- LaCu3Cr4O12 in Im-3, cubic: r2SCAN+U average linear thermal expansion coefficient at 300 K from r2SCAN+U in the full quasi-harmonic approximation 6.1 ppm/K, fraction of the positive contribution to thermal expansion canceled by modes with negative Grüneisen parameters at 300 K (r2SCAN+U) 0.00 %